Compound	Symmetry	System	Method	Remark	Result
DyCo4Pb4Sn2	I-42m	-	DFT-PBE	-	volume 20.6 Å³/atom
Mn3Ni5	Cmmm	+1% [010] uniaxial strain	MEAM (force field)	doubtful: it relaxed to a cell whose proportions differ from the given one's by over 8%	volume 11.5 Å³/atom
Pt2NiAgCo8	P2/m	-1% [010] uniaxial strain	PET-OMat-S (machine-learned potential)	-	volume 12.3 Å³/atom
ScB3N4	Amm2	Imm2 configuration	DFT-HSE06	doubtful: a label or description may not fit the structure that was computed	computed band gap 1.73 eV
Cu2SiSe2S	Cmc21	-	DFT-HSE06	-	mean electron effective mass 0.20 m_e
C16H11ClO	P1	+0.5% biaxial strain in the (001) plane	HSE06+D3(BJ)	-	computed band gap 3.06 eV
Ru2NiAl3	P4/mmm	-	DFT-PBEsol	-	formation energy -0.68 eV/atom
TiNi5Cu2	I4/mmm	biaxially strained by +1.6% in the (001) plane, cell otherwise fixed	GAM	doubtful: the average over energy may be far from the value at the Fermi level itself, and can even change the other way	density of states within about 0.2 eV of the Fermi level 0.652 states/eV per atom
BTe3O3F15	P63/m	-	DFT-r2SCAN	-	mean electron effective mass 1.16 m_e
PdAu2Zn2	R-3m	-	DFT-HSE06	-	density of states within about 0.2 eV of the Fermi level 0.171 states/eV per atom
Hf4Ta4TeSe3	I4mm	-	HSEsol	-	density of states within about 0.4 eV of the Fermi level 0.457 states/eV per atom
Ba2CuO2F	R-3m	-	DFT-PBEsol	-	lowest optical phonon at the zone centre (negative if imaginary) 45.28 cm⁻¹; mean electronic relative permittivity 3.748; long-wavelength refractive index (mean over directions) 1.936; birefringence (extraordinary less ordinary index) -0.137
Fe3Pd2Pt4Ni3	P2/m	-	PET-OMat-S (machine-learned potential)	-	volume 13.6 Å³/atom
Zn3SnHg2S6	P1	-	AM05	doubtful	hole mass (harmonic mean over directions) 1.357 m_e
La3Pt2CuIn3	P-62m	strained +3% in shear between [0001] and [1-100]	DFT-r2SCAN	-	density of states within about 0.2 eV of the Fermi level 0.569 states/eV per atom; energy relative to the unstrained cell 3.118 meV/atom; shear stress 1.411 GPa
RuCu5Al	R3m	-	DFT (LDA)	-	density of states within about 0.2 eV of the Fermi level 0.600 states/eV per atom